Computed values

compound  symmetry  theory  nearest neighbours (Sc–Rh) [Å]  nearest neighbours (Y–Rh) [Å]
Y2ScRh3 intermetallic  P4/mmm  r2SCAN  2.81  2.93